Relaxed structures from a DFT study of these cases:
- N on Si's site with added H near the interface of SiO2 on Si0.75Ge0.25(001) strained to Si
- N on Si's site near the interface of SiO2 on Si0.75Ge0.25(001) strained to Si

They can include metastable forms and reference structures, such as a clean host or a free molecule. Learned potentials proposed many of the starting structures, and made any amorphous part.

A periodic cell (Ge20H7NO69Si112), relaxed in r2SCAN:
209
Lattice="10.8886 0 0 0 10.8886 0 0.5327 0.1803 30.2467" pbc="T T T"
O 2.811 8.24 0.141
O 8.323 2.754 0.248
Si 4.411 4.138 0.646
Si 1.652 7.144 0.579
Si 3.936 9.36 0.617
Si 1.28 1.333 0.711
Si 9.147 9.14 0.749
Si 7.254 1.603 0.762
Si 9.432 3.827 0.839
Si 7.451 7.421 0.759
Si 2.81 5.454 1.829
Si 5.578 8.25 1.937
Si 2.829 0.087 1.958
Si 8.317 5.572 1.972
Si 0.101 8.244 1.962
Si 5.691 2.805 2.061
Si 8.296 10.892 2.091
Si 0.042 2.658 2.177
Si 4.199 6.819 3.247
Si 4.212 1.45 3.319
Si 1.497 4.124 3.311
Si 1.472 9.601 3.332
Si 6.998 4.197 3.399
Si 9.702 6.858 3.373
Si 6.848 9.603 3.401
Si 9.61 1.325 3.517
Si 2.87 8.22 4.643
Si 2.875 2.814 4.698
Ge 5.53 5.497 4.737
Si 8.3 8.248 4.702
Ge 5.505 0.076 4.783
Si 8.31 2.805 4.777
Ge 0.14 5.464 4.756
Ge 0.126 10.867 4.83
Ge 1.518 1.449 6.13
Ge 1.532 6.891 6.124
Ge 6.951 6.895 6.124
Si 4.152 9.552 6.127
Ge 6.92 1.468 6.171
Si 4.184 4.132 6.15
Si 9.66 4.113 6.17
Si 9.605 9.542 6.193
Si 8.291 0.077 7.548
Si 5.54 2.816 7.549
Si 11.02 2.781 7.537
Si 2.87 5.508 7.534
Si 8.299 5.485 7.509
Si 10.991 8.203 7.527
Si 5.562 8.257 7.5
Si 2.833 10.925 7.512
Si 4.173 1.426 8.853
Si 9.628 1.472 8.918
Si 1.508 4.122 8.876
Si 6.937 4.158 8.895
Si 9.644 6.834 8.882
Si 4.229 6.9 8.876
Si 1.456 9.578 8.871
Si 6.928 9.59 8.883
Ge 5.528 0.075 10.242
Si 2.872 2.791 10.248
Si 8.29 8.206 10.223
Si 2.87 8.267 10.216
Si 8.31 2.88 10.31
Ge 10.995 5.437 10.271
Ge 5.576 5.523 10.294
Ge 10.951 10.919 10.272
Ge 1.479 1.443 11.633
Ge 6.908 1.485 11.641
Ge 1.576 6.819 11.592
Si 9.587 9.513 11.649
Si 4.165 9.615 11.646
Si 4.212 4.129 11.658
Ge 6.975 6.905 11.74
Si 9.623 4.219 11.801
Si 11.095 8.192 12.909
Si 2.859 0.107 13.035
Si 10.969 2.737 13.047
Si 5.496 8.267 13.019
Si 8.148 10.855 12.956
Si 5.606 2.9 13.08
Si 2.896 5.462 13.056
Si 8.402 5.715 13.279
Si 9.578 1.23 14.239
Si 1.549 9.492 14.28
Si 4.141 1.575 14.358
Si 1.443 4.146 14.363
Si 4.252 6.874 14.406
Si 6.692 9.678 14.429
Si 7.014 4.222 14.501
Si 9.89 7.228 14.66
Si 10.578 10.276 15.391
Si 8.294 2.588 15.645
N 9.585 8.783 15.569
Si 2.764 8.1 15.742
Ge 5.289 0.159 15.825
Si 2.841 2.887 15.772
Ge 11.008 5.413 15.898
Ge 5.742 5.724 15.902
Si 8.008 9.061 16.283
O 2.015 1.855 16.784
Si 10.015 3.443 16.938
O 10.942 10.925 16.873
Si 7.151 1.041 17.001
Si 4.128 4.437 17.067
Si 3.88 9.595 17.116
O 8.027 10.511 17.146
Si 1.794 6.473 17.201
Si 0.514 1.554 17.343
Ge 6.982 7.247 17.543
O 2.998 5.465 17.7
H 2.905 10.413 17.89
O 4.978 3.684 18.241
H 10.334 9.473 18.222
H 9.634 3.762 18.33
O 6.903 1.852 18.418
O 1.136 7.115 18.548
Si 5.289 8.529 18.632
O 9.854 8.717 18.589
O 0.5 1.382 18.942
Si 6.322 3.247 19.037
O 7.454 4.426 19.049
O 9.617 6.205 19.237
Si 10.636 7.479 19.294
Si 8.002 5.943 19.363
O 5.894 9.806 19.489
O 4.622 7.519 19.751
Si 10.961 1.145 20.463
O 5.854 2.996 20.55
O 9.346 1.042 20.708
O 11.033 7.922 20.807
O 7.729 6.252 20.946
O 0.689 10.593 20.926
Si 5.619 10.338 20.999
O 4.636 0.724 21.074
O 3.259 2.924 21.223
O 0.643 2.414 21.253
Si 4.497 7.612 21.368
Si 4.719 2.293 21.46
O 7.035 10.796 21.608
Si 10.925 9.298 21.66
O 1.56 4.845 21.781
O 2.985 7.188 21.753
O 4.895 9.127 21.809
Si 8.599 0.149 21.852
O 9.348 9.603 21.913
Si 1.835 3.234 21.951
O 5.491 6.604 22.138
Si 6.992 6.075 22.382
Si 2.313 6.003 22.626
O 6.995 4.52 22.847
O 5.22 2.521 22.985
O 0.794 9.105 23.069
O 8.768 0.908 23.264
O 3.51 5.225 23.39
O 1.798 2.712 23.473
O 7.651 6.951 23.581
Si 6.224 3.477 23.824
O 1.353 6.635 23.755
H 2.228 3.208 24.177
Si 0.642 8.001 24.237
O 9.983 7.679 24.461
Si 8.131 1.19 24.713
O 7.242 2.539 24.65
O 5.386 4.339 24.912
Si 3.978 5.12 24.921
Si 8.536 7.191 24.918
O 7.221 10.798 25.153
O 2.804 4.232 25.608
O 4.114 6.586 25.568
O 1.274 8.554 25.6
O 9.367 1.446 25.724
O 8.662 5.789 25.736
O 7.939 8.349 25.894
O 5.436 8.872 25.977
H 2.786 10.547 26.015
Si 6.898 9.566 26.161
O 0.77 2.737 26.415
Si 4.56 7.687 26.67
Si 2.121 9.418 26.672
Si 10.167 2.255 26.865
Si 2.052 3.595 26.888
O 9.338 3.611 27.21
Si 8.957 5.191 27.213
O 3.244 8.399 27.291
O 3.121 2.629 27.615
O 5.28 4.196 27.668
O 6.956 10.206 27.658
O 5.423 6.876 27.787
O 1.121 9.994 27.809
O 1.654 4.817 27.857
O 10.19 6.041 27.871
O 5.401 1.486 27.959
O 10.351 1.212 28.097
O 7.613 5.376 28.087
Si 4.584 2.847 28.264
Si 6.029 5.479 28.349
Si 6.173 0.267 28.713
Si 0.572 5.582 28.777
Si 11.031 10.804 28.808
O 9.922 9.783 29.415
O 1.353 6.804 29.495
O 5.107 10.237 29.521
H 7.706 7.366 29.569
O 7.23 0.972 29.705
O 4.447 3.132 29.855
O 10.893 4.526 29.851
H 2.333 2.468 29.976
O 5.769 5.399 29.953
O 0.954 0.398 30.116

A periodic cell (Ge20H7NO69Si112), relaxed in r2SCAN:
209
Lattice="10.8886 0 0 0 10.8886 0 0.5327 0.1803 30.2467" pbc="T T T"
O 2.815 8.227 0.135
O 8.326 2.741 0.243
Si 4.409 4.13 0.647
Si 1.658 7.132 0.582
Si 3.937 9.348 0.615
Si 1.285 1.309 0.703
Si 9.149 9.125 0.75
Si 7.255 1.592 0.758
Si 9.439 3.809 0.839
Si 7.458 7.405 0.757
Si 2.814 5.444 1.832
Si 5.584 8.236 1.929
Si 2.835 0.072 1.958
Si 8.326 5.557 1.97
Si 0.107 8.232 1.962
Si 5.695 2.794 2.057
Si 8.301 10.88 2.087
Si 0.051 2.637 2.17
Si 4.209 6.806 3.244
Si 4.222 1.434 3.317
Si 1.505 4.105 3.306
Si 1.482 9.587 3.332
Si 7.008 4.182 3.396
Si 9.712 6.842 3.37
Si 6.855 9.586 3.394
Si 9.62 1.308 3.512
Si 2.883 8.207 4.641
Si 2.887 2.8 4.694
Ge 5.543 5.485 4.733
Si 8.309 8.233 4.694
Ge 5.519 0.06 4.779
Si 8.323 2.79 4.773
Ge 0.152 5.447 4.75
Ge 0.137 10.854 4.829
Ge 1.534 1.434 6.128
Si 4.199 4.117 6.144
Ge 1.548 6.874 6.117
Ge 6.966 6.879 6.122
Si 4.169 9.536 6.125
Ge 6.938 1.449 6.167
Si 9.675 4.097 6.166
Si 9.616 9.524 6.182
Si 8.312 0.058 7.545
Si 0.148 2.767 7.534
Si 5.56 2.802 7.539
Si 2.887 5.493 7.528
Si 8.317 5.468 7.505
Si 5.58 8.242 7.501
Si 11.003 8.186 7.512
Si 2.854 10.911 7.508
Si 4.201 1.412 8.847
Si 9.651 1.456 8.915
Si 1.529 4.108 8.872
Si 6.96 4.136 8.889
Si 9.665 6.818 8.876
Si 4.245 6.881 8.874
Si 1.469 9.559 8.85
Si 6.953 9.573 8.882
Ge 5.562 0.069 10.237
Si 2.901 2.78 10.24
Si 8.315 8.185 10.222
Si 2.878 8.257 10.2
Si 8.33 2.856 10.31
Ge 11.015 5.42 10.268
Ge 5.604 5.504 10.283
Ge 10.983 10.903 10.263
Ge 1.516 1.426 11.625
Ge 1.594 6.806 11.588
Si 9.609 9.514 11.638
Si 4.186 9.601 11.612
Ge 6.953 1.451 11.662
Si 4.248 4.108 11.653
Ge 6.98 6.894 11.732
Si 9.639 4.205 11.796
Si 11.104 8.185 12.899
Si 2.927 0.111 13.021
Si 10.998 2.718 13.03
Si 2.942 5.458 13.04
Si 5.547 8.318 12.992
Si 8.136 10.773 12.988
Si 5.636 2.874 13.086
Si 8.415 5.706 13.276
Si 9.589 1.214 14.215
Si 1.621 9.477 14.233
Si 1.5 4.115 14.327
Si 4.247 1.506 14.408
Si 4.311 6.893 14.358
Si 7.045 4.199 14.509
Si 6.907 9.415 14.507
Si 9.875 7.244 14.651
Si 10.62 10.237 15.267
Si 8.312 2.538 15.662
Si 2.819 8.093 15.711
N 9.704 8.78 15.657
Si 2.926 2.891 15.755
Ge 11.051 5.428 15.816
Ge 5.475 10.892 15.77
Ge 5.786 5.751 15.886
O 2.052 1.908 16.813
Si 10.008 3.525 16.89
O 11.027 10.941 16.862
Si 8.619 8.936 17.048
Si 7.222 0.966 17.056
Si 4.154 4.482 17.069
Si 1.798 6.493 17.142
Si 3.945 9.591 17.076
Si 0.545 1.719 17.347
O 8.202 10.53 17.342
Ge 6.985 7.236 17.599
H 10.825 10.366 17.632
O 2.991 5.489 17.694
H 2.975 10.46 17.802
O 4.989 3.72 18.25
H 9.673 3.809 18.302
O 9.746 8.741 18.308
O 6.878 1.829 18.424
O 1.048 7.181 18.421
Si 5.297 8.552 18.647
O 0.396 1.358 18.9
Si 6.316 3.228 19.044
O 7.48 4.372 19.08
Si 10.522 7.545 19.118
O 9.575 6.22 19.185
Si 7.968 5.91 19.391
O 5.898 9.832 19.51
O 4.616 7.554 19.768
Si 10.893 1.242 20.457
O 5.828 2.978 20.553
O 10.917 8.104 20.585
O 9.286 1.155 20.724
O 7.766 6.193 20.99
Si 5.59 10.378 21.009
O 0.633 10.717 20.956
O 4.561 0.731 21.069
O 0.608 2.553 21.133
O 3.231 2.961 21.212
Si 4.512 7.64 21.386
Si 4.677 2.3 21.458
Si 10.846 9.375 21.577
O 6.978 10.914 21.622
O 1.561 4.925 21.737
O 2.996 7.245 21.781
O 4.92 9.15 21.836
Si 8.546 0.235 21.855
Si 1.8 3.313 21.901
O 9.274 9.677 21.851
O 5.502 6.613 22.134
Si 6.991 6.054 22.406
Si 2.313 6.048 22.626
O 6.959 4.503 22.879
O 5.17 2.515 22.987
O 0.723 9.074 22.955
O 8.756 0.941 23.285
O 1.687 2.768 23.411
O 3.49 5.239 23.385
O 7.652 6.935 23.599
O 1.334 6.662 23.748
Si 6.176 3.458 23.841
H 2.121 3.225 24.14
Si 0.618 8.041 24.19
O 9.971 7.721 24.483
Si 8.098 1.185 24.735
O 7.182 2.514 24.674
O 5.336 4.318 24.925
Si 3.937 5.111 24.922
Si 8.535 7.19 24.934
O 7.207 10.769 25.142
O 1.298 8.671 25.493
O 2.751 4.218 25.581
O 4.079 6.571 25.576
O 8.691 5.785 25.738
O 9.322 1.444 25.757
O 7.912 8.328 25.915
O 5.41 8.86 25.976
H 2.822 10.605 26.068
Si 6.874 9.55 26.164
O 0.744 2.718 26.42
Si 2.115 9.459 26.646
Si 4.525 7.681 26.671
Si 10.141 2.251 26.888
Si 2.026 3.585 26.88
O 9.325 3.614 27.232
Si 8.95 5.195 27.225
O 3.199 8.397 27.264
O 3.109 2.633 27.603
O 5.262 4.198 27.666
O 6.935 10.206 27.651
O 1.633 4.816 27.837
O 5.382 6.877 27.797
O 1.08 9.994 27.77
O 10.173 6.045 27.898
O 5.386 1.486 27.958
O 10.33 1.213 28.121
O 7.588 5.393 28.065
Si 4.568 2.848 28.261
Si 6.007 5.483 28.348
Si 6.16 0.267 28.712
Si 0.567 5.574 28.784
Si 11.018 10.794 28.805
O 9.916 9.767 29.414
O 1.358 6.789 29.498
O 5.096 10.235 29.518
H 7.717 7.352 29.566
O 7.224 0.968 29.698
O 4.434 3.132 29.851
O 10.902 4.505 29.85
H 2.333 2.441 29.963
O 5.767 5.393 29.953
O 0.967 0.368 30.102

A periodic cell (Ge20H7NO69Si112), relaxed in r2SCAN:
209
Lattice="10.8886 0 0 0 10.8886 0 0.5327 0.1803 30.2467" pbc="T T T"
O 2.837 8.228 0.136
O 8.343 2.744 0.248
Si 4.428 4.141 0.643
Si 1.675 7.138 0.585
Si 3.959 9.35 0.615
Si 1.301 1.313 0.696
Si 7.271 1.594 0.759
Si 9.453 3.811 0.849
Si 7.479 7.408 0.764
Si 9.171 9.13 0.754
Si 2.831 5.447 1.834
Si 5.604 8.239 1.936
Si 2.852 0.077 1.954
Si 8.344 5.561 1.979
Si 0.128 8.238 1.967
Si 5.712 2.802 2.055
Si 8.317 10.883 2.091
Si 0.067 2.634 2.173
Si 4.227 6.808 3.248
Si 4.24 1.44 3.315
Si 1.524 4.104 3.308
Si 1.503 9.592 3.335
Si 7.024 4.184 3.401
Si 9.734 6.847 3.376
Si 6.878 9.588 3.404
Si 9.635 1.309 3.518
Si 2.903 8.211 4.644
Si 2.907 2.802 4.7
Ge 5.56 5.487 4.738
Si 8.335 8.236 4.707
Ge 5.537 0.067 4.781
Si 8.34 2.793 4.778
Ge 0.173 5.449 4.755
Ge 0.157 10.856 4.832
Ge 1.552 1.434 6.132
Ge 1.569 6.877 6.122
Ge 6.988 6.878 6.127
Si 4.189 9.54 6.128
Ge 6.956 1.455 6.174
Si 4.219 4.12 6.153
Si 9.694 4.099 6.169
Si 9.646 9.528 6.198
Si 8.332 0.065 7.55
Si 0.167 2.77 7.536
Si 2.908 5.5 7.536
Si 8.336 5.467 7.513
Si 0.149 8.189 7.532
Si 5.603 8.246 7.5
Si 2.872 10.912 7.513
Si 5.579 2.806 7.552
Si 4.213 1.413 8.853
Si 9.671 1.46 8.921
Si 1.545 4.113 8.873
Si 6.981 4.138 8.907
Si 9.683 6.821 8.88
Si 4.274 6.888 8.878
Si 1.511 9.559 8.88
Si 6.972 9.577 8.882
Ge 5.574 0.065 10.238
Si 2.912 2.784 10.241
Si 8.333 8.192 10.222
Si 2.941 8.262 10.235
Si 8.35 2.85 10.327
Ge 11.032 5.424 10.269
Ge 5.623 5.515 10.297
Ge 11 10.905 10.268
Ge 1.53 1.429 11.626
Ge 1.626 6.804 11.575
Si 9.627 9.51 11.642
Ge 6.955 1.441 11.667
Si 4.261 4.111 11.652
Ge 7.008 6.908 11.746
Si 4.255 9.606 11.676
Si 9.664 4.204 11.803
Si 0.267 8.198 12.873
Si 2.938 0.121 13.029
Si 11.008 2.71 13.037
Si 2.949 5.452 13.039
Si 8.165 10.784 12.995
Si 5.647 2.878 13.083
Si 5.62 8.309 13.087
Si 8.437 5.711 13.27
Si 9.606 1.196 14.218
Si 1.618 9.504 14.238
Si 1.512 4.101 14.327
Si 4.226 1.547 14.408
Si 4.302 6.885 14.371
Si 7.043 4.214 14.497
Si 9.955 7.22 14.608
Si 6.951 9.511 14.629
Si 10.661 10.272 15.364
Si 8.333 2.576 15.633
N 9.748 8.736 15.595
Si 2.809 8.106 15.695
Si 2.893 2.883 15.796
Ge 11.045 5.386 15.799
Ge 5.398 10.922 15.792
Ge 5.729 5.701 15.886
O 2.056 1.886 16.833
Si 8.479 8.808 16.809
O 10.972 10.983 16.823
Si 10.044 3.477 16.902
Si 7.094 1.123 17.004
Si 4.08 4.498 17.095
Si 1.744 6.525 17.107
Si 3.904 9.587 17.108
Si 0.53 1.596 17.319
O 8.113 10.591 17.428
Ge 6.906 7.157 17.586
O 2.942 5.545 17.699
H 2.931 10.453 17.828
O 9.465 8.663 18.217
H 8.678 10.709 18.212
O 4.91 3.783 18.309
H 9.646 3.818 18.283
O 0.924 7.255 18.314
O 6.785 1.879 18.423
Si 5.271 8.531 18.655
O 0.413 1.437 18.917
Si 10.387 7.579 19.016
Si 6.232 3.268 19.087
O 7.433 4.358 19.128
O 9.529 6.192 19.159
Si 7.932 5.897 19.397
O 5.891 9.803 19.523
O 4.597 7.533 19.778
Si 10.87 1.235 20.439
O 10.8 8.157 20.47
O 9.243 1.09 20.649
O 5.751 2.974 20.585
O 7.74 6.208 20.992
Si 5.569 10.351 21.023
O 0.608 10.716 20.953
O 4.539 0.701 21.087
O 0.514 2.523 21.22
O 3.157 2.891 21.268
Si 4.488 7.614 21.396
Si 4.621 2.268 21.496
Si 10.812 9.364 21.533
O 6.957 10.891 21.63
Si 8.526 0.229 21.847
O 1.525 4.893 21.759
O 2.972 7.205 21.779
O 4.893 9.124 21.846
O 9.257 9.677 21.894
Si 1.73 3.278 21.951
O 5.481 6.595 22.151
Si 6.974 6.043 22.411
Si 2.295 6.012 22.635
O 6.943 4.484 22.865
O 0.727 8.991 22.871
O 5.143 2.494 23.015
O 8.742 0.992 23.246
O 3.481 5.203 23.381
O 1.626 2.774 23.477
O 7.64 6.915 23.607
Si 6.164 3.447 23.842
O 1.337 6.63 23.775
H 2.093 3.235 24.181
Si 0.617 8.026 24.157
O 9.968 7.723 24.461
Si 8.112 1.198 24.716
O 7.173 2.512 24.682
O 5.34 4.321 24.927
Si 3.941 5.112 24.917
Si 8.54 7.184 24.928
O 7.246 10.764 25.125
O 1.298 8.709 25.436
O 4.098 6.586 25.539
O 2.761 4.234 25.603
O 9.346 1.465 25.724
O 8.714 5.783 25.735
O 7.92 8.32 25.913
O 5.423 8.875 25.968
H 2.824 10.623 26.055
Si 6.893 9.554 26.154
O 0.757 2.729 26.439
Si 4.531 7.69 26.644
Si 2.112 9.468 26.61
Si 10.148 2.256 26.879
Si 2.041 3.592 26.898
O 9.326 3.613 27.235
Si 8.961 5.197 27.225
O 3.193 8.399 27.222
O 3.125 2.632 27.61
O 6.955 10.216 27.639
O 5.277 4.2 27.662
O 1.074 9.988 27.741
O 5.378 6.88 27.776
O 1.655 4.818 27.863
O 10.188 6.041 27.901
O 5.404 1.488 27.96
O 10.322 1.202 28.102
O 7.596 5.409 28.058
Si 4.587 2.85 28.262
Si 6.014 5.494 28.337
Si 6.181 0.268 28.709
Si 0.58 5.579 28.794
Si 11.03 10.794 28.787
O 9.939 9.77 29.419
O 1.366 6.8 29.506
O 5.123 10.229 29.516
H 7.738 7.353 29.574
O 7.244 0.968 29.698
O 4.458 3.137 29.852
O 10.915 4.513 29.862
O 5.772 5.409 29.943
H 2.357 2.465 29.979
O 0.999 0.384 30.066

A periodic cell (Ge20H7NO69Si112), relaxed in r2SCAN:
209
Lattice="10.8886 0 0 0 10.8886 0 0.5327 0.1803 30.2467" pbc="T T T"
O 2.807 8.24 0.124
O 8.318 2.753 0.238
Si 4.407 4.139 0.644
Si 1.649 7.145 0.575
Si 3.931 9.359 0.607
Si 1.279 1.329 0.7
Si 9.146 9.137 0.747
Si 7.25 1.602 0.757
Si 9.428 3.823 0.835
Si 7.452 7.418 0.755
Si 2.808 5.455 1.824
Si 2.83 0.086 1.95
Si 5.576 8.249 1.925
Si 8.318 5.57 1.968
Si 0.102 8.245 1.959
Si 5.69 2.805 2.056
Si 8.296 10.892 2.084
Si 0.043 2.654 2.167
Si 4.202 6.819 3.239
Si 4.215 1.446 3.314
Si 1.499 4.12 3.302
Si 1.477 9.601 3.327
Si 7.001 4.195 3.395
Si 9.704 6.856 3.368
Si 6.848 9.6 3.39
Si 9.613 1.322 3.509
Si 2.877 8.22 4.636
Si 2.879 2.813 4.69
Ge 0.146 5.462 4.748
Ge 5.534 5.499 4.73
Si 8.3 8.246 4.691
Ge 5.512 0.073 4.776
Si 8.316 2.803 4.771
Ge 0.131 10.868 4.824
Ge 1.525 1.448 6.125
Si 4.191 4.132 6.141
Ge 1.54 6.89 6.116
Ge 6.957 6.893 6.12
Si 4.162 9.549 6.122
Ge 6.931 1.463 6.166
Si 9.668 4.111 6.163
Si 9.608 9.54 6.177
Si 8.306 0.073 7.543
Si 0.141 2.783 7.532
Si 5.551 2.816 7.536
Si 2.88 5.508 7.526
Si 8.309 5.482 7.501
Si 10.994 8.203 7.51
Si 5.57 8.256 7.501
Si 2.845 10.925 7.504
Si 4.189 1.427 8.843
Si 1.461 9.577 8.85
Si 9.645 1.472 8.914
Si 1.522 4.123 8.872
Si 6.952 4.149 8.886
Si 9.658 6.831 8.873
Si 4.234 6.895 8.876
Si 6.946 9.586 8.878
Ge 5.551 0.084 10.228
Si 2.892 2.795 10.242
Si 8.309 8.198 10.219
Si 2.862 8.268 10.203
Si 8.323 2.873 10.308
Ge 11.007 5.435 10.268
Ge 5.595 5.515 10.282
Ge 10.982 10.926 10.265
Ge 1.509 1.453 11.639
Ge 1.573 6.823 11.601
Si 9.604 9.533 11.627
Si 4.172 9.619 11.602
Ge 6.939 1.469 11.65
Si 4.238 4.124 11.658
Ge 6.974 6.901 11.729
Si 9.634 4.223 11.797
Si 11.088 8.213 12.909
Si 2.925 0.125 13.022
Si 10.977 2.735 13.048
Si 2.925 5.47 13.048
Si 5.534 8.331 12.973
Si 8.132 10.793 12.962
Si 5.631 2.889 13.086
Si 8.415 5.726 13.281
Si 9.582 1.199 14.207
Si 1.588 9.518 14.229
Si 4.251 1.514 14.409
Si 1.492 4.13 14.355
Si 4.312 6.9 14.355
Si 7.059 4.198 14.508
Si 6.93 9.404 14.462
Si 9.843 7.319 14.675
Si 10.668 10.328 15.386
Si 8.335 2.54 15.664
Si 2.828 8.149 15.685
N 9.74 8.823 15.717
Ge 5.521 10.894 15.743
Si 2.935 2.897 15.776
Ge 10.967 5.441 15.828
Ge 5.815 5.767 15.875
O 11.086 0.154 16.809
O 2.119 1.987 16.905
Si 10.048 3.475 16.912
Si 4.192 4.488 17.04
Si 1.839 6.457 17.008
Si 7.252 0.958 17.066
Si 8.688 8.956 17.107
Si 3.982 9.617 17.057
Si 0.589 1.644 17.346
O 8.201 10.514 17.409
Ge 7.025 7.236 17.595
O 3.01 5.508 17.663
H 3.03 10.481 17.812
O 4.989 3.742 18.256
H 9.654 3.811 18.295
O 6.857 1.816 18.427
O 9.751 8.647 18.388
O 1.145 7.093 18.581
Si 5.306 8.537 18.617
O 0.464 1.462 18.943
Si 6.296 3.207 19.053
O 7.466 4.343 19.129
Si 10.458 7.5 19.233
O 9.61 6.133 19.25
H 1.832 7.168 19.272
Si 7.964 5.875 19.404
O 5.9 9.787 19.526
O 4.521 7.558 19.707
Si 10.892 1.206 20.444
O 5.781 2.942 20.551
O 9.277 1.077 20.688
O 10.975 8.035 20.659
O 0.639 10.667 20.927
O 7.78 6.205 21
Si 5.581 10.326 21.021
O 4.559 0.681 21.096
O 3.186 2.887 21.235
O 0.546 2.466 21.27
Si 4.471 7.597 21.333
Si 4.648 2.255 21.469
Si 10.868 9.361 21.611
O 6.976 10.832 21.645
O 2.946 7.163 21.694
Si 8.547 0.183 21.841
O 1.535 4.858 21.768
O 4.878 9.091 21.822
O 9.288 9.624 21.854
Si 1.77 3.24 21.958
O 5.469 6.557 22.047
Si 6.96 6.037 22.388
Si 2.295 5.999 22.625
O 6.938 4.484 22.846
O 5.153 2.492 22.992
O 0.745 9.08 22.993
O 8.765 0.908 23.261
O 3.498 5.237 23.384
O 1.72 2.742 23.486
O 7.56 6.924 23.608
O 1.335 6.65 23.738
Si 6.171 3.44 23.824
H 2.168 3.224 24.189
Si 0.588 8.008 24.195
O 9.926 7.672 24.382
O 7.198 2.506 24.64
Si 8.116 1.179 24.711
O 5.344 4.306 24.915
Si 3.953 5.113 24.922
Si 8.499 7.178 24.909
O 7.221 10.773 25.137
O 2.761 4.242 25.595
O 4.111 6.581 25.553
O 1.202 8.589 25.551
O 9.345 1.454 25.722
O 8.671 5.781 25.722
O 7.925 8.334 25.898
O 5.42 8.871 25.977
H 2.752 10.546 25.969
Si 6.886 9.557 26.162
O 0.748 2.74 26.423
Si 2.077 9.425 26.632
Si 4.533 7.688 26.661
Si 10.143 2.258 26.871
Si 2.032 3.598 26.89
O 9.312 3.613 27.213
Si 8.945 5.196 27.21
O 3.193 8.392 27.237
O 3.116 2.636 27.597
O 6.948 10.213 27.648
O 5.266 4.205 27.658
O 5.382 6.883 27.791
O 1.091 10.005 27.774
O 5.394 1.492 27.948
O 1.646 4.824 27.853
O 10.18 6.043 27.866
O 10.324 1.212 28.098
O 7.591 5.403 28.06
Si 4.576 2.852 28.256
Si 6.009 5.489 28.345
Si 6.164 0.272 28.708
Si 0.562 5.586 28.778
Si 11.017 10.804 28.8
O 9.917 9.777 29.409
O 1.342 6.808 29.491
O 5.096 10.237 29.504
H 7.714 7.364 29.563
O 7.222 0.975 29.697
O 4.44 3.138 29.845
O 10.883 4.523 29.84
O 5.766 5.4 29.948
H 2.331 2.465 29.964
O 0.96 0.395 30.093
